Sc₃GeTe₂ (#70) | DFT-r2SCAN | formation energy -1.26 eV/atom
Ba₂Bi₂O₅ (#14), arsenic interstitial | r2SCAN, against HSE06's band edges | defect's donor level, below the conduction-band bottom 0.56 eV | defect's acceptor level, above the valence-band top 2.38 eV | defect's deepest level, from the nearer band edge 1.24 eV
Sc₄SiTe₃ (#13), (101̄) slab | DFT-r2SCAN | adsorption energy of whole H2 in r2SCAN -0.21 eV
Y₄CuTe (#62), neutral vacant copper site | r2SCAN+rVV10 | change of the net moment by a vacancy -1.41 μB
Hg₂ZnSe₃ (#9), nitrogen interstitial | r2SCAN+rVV10 | binding energy of one added N atom -3.13 eV | volume that one added N atom takes up 9.2 Å³ | change of the cell's net moment with one N atom added 1.07 μB
SmRhZn (#62) | DFT-r2SCAN | volume 19.3 Å³/atom
GdIBr₂ (#12) | r2SCAN+rVV10 | density 4.82 g/cm³ | energy above competing phases 21 meV/atom | cohesive energy 4.10 eV/atom
Ba₃(AsO₄)₂ (#166) | a fit to the RPA's screening (on r2SCAN's bands) | inverse range of the screening 1.39 Å⁻¹